KSbP2S6 (P21) by r²SCAN+rVV10 → shear modulus 11 GPa, Young's modulus E 27 GPa
double perovskite La2ZnTiO6 by r²SCAN → shear modulus 73 GPa, Young's modulus E 190 GPa
TiCuSn (P63mc) by r²SCAN+rVV10 → shear modulus 58 GPa, Young's modulus E 147 GPa
NiAsO4 (I41md) by r²SCAN+U → shear modulus 94 GPa, Young's modulus E 242 GPa
orthorhombic BaSi2O5 by r²SCAN → shear modulus 36 GPa, Young's modulus E 90 GPa
NaCu2O2 (Pnma) by r²SCAN → shear modulus 36 GPa, Young's modulus E 93 GPa
Hg2Cd2TeSe3 (C2) by r²SCAN+rVV10 → shear modulus 13 GPa, Young's modulus E 37 GPa
Ga2BiAs (I-42d) by r²SCAN → shear modulus 35 GPa, Young's modulus E 86 GPa
FeGa2Al6 (P-1) by r²SCAN → shear modulus 38 GPa, Young's modulus E 100 GPa
HgGa2Se2 (R-3m) by r²SCAN+D4 → shear modulus 13 GPa, Young's modulus E 33 GPa
SrCa2CdO4 (Cmmm) by r²SCAN → shear modulus 61 GPa, Young's modulus E 156 GPa
Nb3Cr3N (Fd-3m) by GGA-PBEsol → shear modulus 111 GPa, Young's modulus E 291 GPa
Pb7TeBr12 (R-3) by r²SCAN+rVV10 → shear modulus 4 GPa, Young's modulus E 10 GPa
MoCr4 (I4/m) by r²SCAN → shear modulus 113 GPa, Young's modulus E 261 GPa
Au2SiF8 (P-1) by r²SCAN+rVV10 → shear modulus 12 GPa, Young's modulus E 33 GPa
MgPd3As (Pnma) by r²SCAN+rVV10 → shear modulus 26 GPa, Young's modulus E 73 GPa
Ba4In2Te2Se5 (Imm2) by r²SCAN → shear modulus 11 GPa, Young's modulus E 28 GPa
NiRu3Al4 (Im-3m) by r²SCAN → shear modulus 126 GPa, Young's modulus E 315 GPa
Cs2KMoF6 (Fm-3m) by r²SCAN+U → shear modulus 18 GPa, Young's modulus E 48 GPa
AuI2 (P-1) by r²SCAN+rVV10 → shear modulus 7 GPa, Young's modulus E 19 GPa
Tm2Te3 (Fddd) by r²SCAN+rVV10 → shear modulus 26 GPa, Young's modulus E 64 GPa
Cu2CdSiS4 (Pmn21) by r²SCAN+rVV10 → shear modulus 30 GPa, Young's modulus E 81 GPa
CuAu-ordered InGaP2 (P-4m2) by r²SCAN+rVV10 → shear modulus 43 GPa, Young's modulus E 110 GPa
Ti3Mn2Hg (P4/mmm) by r²SCAN → shear modulus 50 GPa, Young's modulus E 126 GPa